Computed values

* ordered Ge0.25Si0.75 (space group P-4m2, #115), Mg_Si, at the 2g position of the ordered alloy, a site surrounded by 2 Si and 2 Ge atoms at 2.38 Å on average: r2SCAN (remark: may be far off, from a poor partition) Bader charge of the Mg atom in charge state -1 1.51 e, Bader charge of the Mg atom in charge state -2 1.53 e